{"formula": "Zr4Co2In5", "sg": "P2/m", "xc": "r²SCAN", "elastic constant (C11) [GPa]": 169, "elastic constant (C12) [GPa]": 58.4, "elastic constant (C13) [GPa]": 59.7, "elastic constant (C22) [GPa]": 169, "elastic constant (C23) [GPa]": 69.4, "elastic constant (C33) [GPa]": 186}